First-principles data

Cs2Na2PbTe4 [P4_2/mcm, #132] / DFT-r2SCAN / magnetic moment 0.00 μB per atom
B2MgN2Ti2 [R-3m, #166] / DFT-PBE / magnetic moment 0.00 μB per atom
As4Rb2Ru3V [P4_2/mcm, #132] / r²SCAN+rVV10 (remark: the magnetic order is undecided) / magnetic moment 0.00 μB per atom
BCsSe3Sn [Cc, #9] / r²SCAN+rVV10 / magnetic moment 0.00 μB per atom
H6NaRh2 [P-6m2, #187] / DFT-r2SCAN (remark: the magnetic order is undecided) / magnetic moment 0.05 μB per atom
CsMgFeSe3 [Cmcm] / r²SCAN+rVV10 / magnetic moment 0.00 μB per atom
F6K2NiV [Fm-3m, #225] / DFT-r2SCAN / magnetic moment 0.50 μB per atom
L12 Ga3Sc / DFT-PBE / magnetic moment 0.00 μB per atom
B2MnSm [Pnma, #62] / DFT-r2SCAN (remark: 4f moments left out) / magnetic moment 0.54 μB per atom
Pt2ScTm [Fm-3m, #225] / DFT-PBE (remark: 4f moments left out) / magnetic moment 0.00 μB per atom
Ta2BAs [P63/mmc] / DFT-PBE / magnetic moment 0.00 μB per atom
N2Ta2Y [R-3m, #166] / DFT-r2SCAN / magnetic moment 0.00 μB per atom
Sr2YRuO6 [P21/c] / DFT-r2SCAN / magnetic moment 0.00 μB per atom
Fe4La3O12Pr [Pm, #6] / r²SCAN+U (remark: 4f moments left out) / magnetic moment 0.00 μB per atom
HfPtSi [Pnma] / DFT-r2SCAN / magnetic moment 0.00 μB per atom
BaCe2O4 [Fd-3m] / DFT-r2SCAN / magnetic moment 0.29 μB per atom